DFT results

At the r2SCAN meta-GGA level, La2Rh5As2 in P4/mmm, #123 shows an electrons per atom (filled shells, As 4s) of 1.5, a band centre from the Fermi level (filled shells, As 4s) of -12.35 eV, an electrons per atom (filled shells, As 4p) of 3.4 and a band centre from the Fermi level (filled shells, As 4p) of -4.70 eV.

According to r2SCAN meta-GGA, La10Sn3Bi3 in P-62m, #189 has an electrons per atom (filled shells, Sn 5p) of 3.0, a band centre from the Fermi level (filled shells, Sn 5p) of -1.59 eV, an electrons per atom (filled shells, Bi 6s) of 1.6, a band centre from the Fermi level (filled shells, Bi 6s) of -10.93 eV, an electrons per atom (filled shells, Bi 6p) of 3.6 and a band centre from the Fermi level (filled shells, Bi 6p) of -2.54 eV.

According to r²SCAN+U, CsGeVF6 in P1 has an electrons per atom (filled shells, V 3d) of 3.0, a band centre from the valence band top (filled shells, V 3d) of -2.32 eV, an electrons per atom (filled shells, F 2p) of 5.6 and a band centre from the valence band top (filled shells, F 2p) of -4.88 eV.

At the r²SCAN+rVV10 level, Ac2BiN in P4/nmm shows an electrons per atom (filled shells, Ac 6d) of 1.6, a band centre from the valence band top (filled shells, Ac 6d) of -2.35 eV, an electrons per atom (filled shells, Ac 5f) of 0.4, a band centre from the valence band top (filled shells, Ac 5f) of -2.37 eV, an electrons per atom (filled shells, Bi 6s) of 1.6 and a band centre from the valence band top (filled shells, Bi 6s) of -9.92 eV.

According to r2SCAN meta-GGA, ordered Ga0.5Al0.5As0.5P0.5 in R3m, #160 has an electrons per atom (filled shells, Ga 4s) of 1.0, a band centre from the valence band top (filled shells, Ga 4s) of -6.94 eV, an electrons per atom (filled shells, Ga 4p) of 1.8, an electrons per atom (filled shells, Al 3p) of 1.7, an electrons per atom (filled shells, As 4s) of 1.4 and a band centre from the valence band top (filled shells, As 4s) of -10.79 eV.

At the r2SCAN meta-GGA level, Sr2Mg12Al7 in P-3 shows an electrons per atom (filled shells, Al 3p) of 3.4 and a band centre from the Fermi level (filled shells, Al 3p) of -2.16 eV.

At the r2SCAN meta-GGA level, Sr2Pt4AgAs3 in P-4m2, #115 shows an electrons per atom (filled shells, As 4p) of 3.8 and a band centre from the Fermi level (filled shells, As 4p) of -4.32 eV.

At the r2SCAN meta-GGA level, Mn2Pd5In in Pbam shows an electrons per atom (filled shells, Mn 3d) of 5.4, a band centre from the Fermi level (filled shells, Mn 3d) of -3.25 eV, an electrons per atom (filled shells, Pd 4d) of 9.4, a band centre from the Fermi level (filled shells, Pd 4d) of -2.98 eV, an electrons per atom (filled shells, In 5s) of 1.2 and a band centre from the Fermi level (filled shells, In 5s) of -6.59 eV.

According to r²SCAN+rVV10, C4H4N6O4 in P21/c, #14 has an electrons per atom (filled shells, N 2p) of 3.1 and a band centre from the valence band top (filled shells, N 2p) of -5.30 eV.

At the r2SCAN meta-GGA level, HfRh2Si2 in I4/mmm, #139 shows an electrons per atom (filled shells, Hf 5d) of 2.9, a band centre from the Fermi level (filled shells, Hf 5d) of -2.91 eV, an electrons per atom (filled shells, Rh 4d) of 8.4, a band centre from the Fermi level (filled shells, Rh 4d) of -3.69 eV, an electrons per atom (filled shells, Si 3p) of 2.9 and a band centre from the Fermi level (filled shells, Si 3p) of -4.61 eV.

According to r2SCAN meta-GGA, ZrIr4Sn6 in I-42m has an electrons per atom (filled shells, Sn 5p) of 2.6 and a band centre from the Fermi level (filled shells, Sn 5p) of -4.10 eV.

According to r2SCAN meta-GGA, LaIrGa2 in P21/m, #11 has an electrons per atom (filled shells, La 5d) of 2.1, a band centre from the Fermi level (filled shells, La 5d) of -2.81 eV, an electrons per atom (filled shells, La 4f) of 0.2, a band centre from the Fermi level (filled shells, La 4f) of -1.84 eV, an electrons per atom (filled shells, Ir 5d) of 8.0 and a band centre from the Fermi level (filled shells, Ir 5d) of -2.82 eV.

According to r2SCAN meta-GGA, SRO in R-3c, #167 has an electrons per atom (filled shells, Ru 4d) of 5.9, a band centre from the Fermi level (filled shells, Ru 4d) of -4.17 eV, an electrons per atom (filled shells, O 2p) of 5.0 and a band centre from the Fermi level (filled shells, O 2p) of -4.47 eV.

At the r2SCAN meta-GGA level, Y2Ni3IrGa4 in P-4m2, #115 shows an electrons per atom (filled shells, Ga 4s) of 1.2, a band centre from the Fermi level (filled shells, Ga 4s) of -6.95 eV, an electrons per atom (filled shells, Ga 4p) of 2.4 and a band centre from the Fermi level (filled shells, Ga 4p) of -3.11 eV.

At the r²SCAN+rVV10 level, C14H13NO5 in P-1, #2 shows an electrons per atom (filled shells, N 2p) of 3.4 and a band centre from the valence band top (filled shells, N 2p) of -6.19 eV.

According to r²SCAN+U+rVV10, CrNpCl6 in C2/m has an electrons per atom (filled shells, Cr 3d) of 4.4, a band centre from the valence band top (filled shells, Cr 3d) of -3.80 eV, an electrons per atom (filled shells, Np 6d) of 1.7, an electrons per atom (filled shells, Np 5f) of 4.2, a band centre from the valence band top (filled shells, Np 5f) of -0.52 eV and an electrons per atom (filled shells, Cl 3p) of 5.4.